With HSE06, we obtain for CdCoNiPb (F4̄3m) (at the lattice parameters of CdRhNiPb) a lowest zone-center optical phonon frequency (negative if imaginary) of 118.1 cm⁻¹.

With SevenNet-l3i5 (machine-learned potential), we obtain for Pb2GeSSe2 (Imm2) (on the lattice of Pb2SnSSe2) (remark: without LO-TO splitting) an ω_max(Γ) of 179 cm⁻¹.

Calculations on O₄SeTe (C222₁) with r2SCAN yield an orientationally averaged effective hole mass (harmonic average) of 2.251 m_e and a maximum zone-centre phonon frequency ω_max of the modelled cell of 815.2 cm⁻¹.

Calculations on Ca₃Ga₂P₄ (C2/c) with PBEsol (remark: doubtful) yield an average ε∞ of 10.26 and a directionally averaged long-wavelength refractive index of 3.204.

With PBEsol, we obtain for AgZnSH (R-3m) a computed direct gap Eg,dir of 1.926 eV.

With r2SCAN, we obtain for Au₂Si₂Y (I4/mmm) a lowest zone-center optical phonon frequency (negative if imaginary) of 44.70 cm⁻¹.

Calculations on Au2GaAlSe4 (I-42m) with PET-OMAD-S+D3(BJ) (machine-learned potential) yield a volume of 23.4 Å3/atom.

With r2SCAN+D3(BJ), we obtain for Br₃Ca₃P (Pm3̄m) (uniaxial strain ε = -1.5% along [001]) a strain-induced change in total energy of 2.057 meV/atom and a uniaxial stress (tension positive) of -1.598 GPa.

Calculations on CN₃NbTi₃ (P4mm) with optB88-vdW yield an electronic density of states near the Fermi level (within about 0.2 eV) of 0.423 states/eV per atom.

With PBEsol, we obtain for BGa₂InN₄ (R3m) a volume of 11.0 Å3/atom.

With MACE-MPA-0+D3(BJ) (machine-learned potential), we obtain for Ga4AlP3As2 (R3m) a bulk modulus K of 85 GPa.

Calculations on AlSe₃Sn (P3̄1m) with rVV10 (remark: doubtful: the gap is so narrow that the bands may be crossed or inverted) yield a computed direct gap Eg,dir of 0.597 eV.

With HSE06, we obtain for AlZn₂Zr (P4/mmm) a lowest zone-center optical phonon frequency (negative if imaginary) of 124.3 cm⁻¹.

With HSE06, we obtain for LaLiSTe (R-3m) a computed energy band gap of 2.88 eV.

With HSE06, we obtain for AgInTe₂ (R3m) (remark: doubtful: it includes the strain energy of another functional's geometry) an enthalpy of formation of -0.34 eV atom⁻¹. Experimentally, AgInTe2 (I-42d) has a formation enthalpy of -0.3187 eV/atom.

With PBEsol, we obtain for V2BC (Amm2) (on the lattice of Ti2BC) (remark: without LO-TO splitting) an ω_max(Γ) of 632 cm⁻¹.